First-principles data

* hexagonal SrS (P6₃/mmc, no. 194): r²SCAN ΔEf -2.35 eV per atom; vs experiment: SrS (Fm-3m): formation enthalpy = -472.4 kJ/mol (298 K)